## Sc3N in R-3c
mBEEF results
remark: doubtful: the average over energy may be far from the value at the Fermi level itself, and can even change the other way
density of states within about 0.2 eV of the Fermi energy: 1.220 states/eV per atom

## Ti3S4Te2 in P-3m1
r2SCAN+D3(BJ) results
unit-cell parameter a: 3.510 Å
length of lattice vector c: 18.25 Å
density ρ: 4.493 g/cc
mean nearest-neighbour distance: 2.492 Å
minimum first-shell coordination distance d_min of Ti: 2.385 Å
maximum first-shell Ti–neighbour separation r_max: 2.446 Å

## WMoO6, sheet, -0.8% biaxial strain in its plane
LDA+SOC results
remark: doubtful
CBM depth below vacuum: 7.11 eV

## GaVO4 in C2/m, on the lattice of GaNbO4
OFR2 results
hole eff. mass (directional harmonic avg.): 2.433 mₑ

## RuNi2Si4 in R-3m
PBEsol results
density of states within about 0.2 eV of the Fermi energy: 0.466 states/eV per atom

## CaB2Se4 in Cccm, on the lattice of CaB2S4
r2SCAN results
mean nearest-neighbour distance: 2.148 Å
average of the 2 shortest interatomic distances from the Se site: 2.032 Å

## Hf5WZn2 in I4/mmm
r2SCAN results
density of states within about 0.2 eV of the Fermi energy: 0.880 states/eV per atom

## NpPSe in P4/nmm
PBEsol results
volume per atom: 19.6 Å³ per atom

## SiAs in Pnnm, at 8 GPa
LDA results
density of states within about 0.2 eV of the Fermi energy: 0.218 states/eV per atom

## PbHg2SSe2 in P3m1
MS-PBEl results
volume per atom: 24.6 Å³ per atom

## Sc3As2Se in P-3m1, on the lattice of Sc3As2S
PET-MAD-S 1.6 (machine-learned potential) results
bulk modulus B0: 97 GPa

## NiGe2SeTe2 in I4/mmm
PET-OMat-S (machine-learned potential) results
remark: not the ground state
volume per atom: 23.2 Å³ per atom